Simulation summary

1. CaPd$_{2}$Ga$_{3}$ (space group P6/mmm), neutral native calcium interstitial, 36-atom cell: DFT-PBEsol density of states within about 0.4 eV of the Fermi energy 0.423 states/eV per atom
2. Ca$_{2}$AgAl$_{7}$ (space group P4mm): DFT-PBEsol density of states within about 0.4 eV of the Fermi energy 0.262 states/eV per atom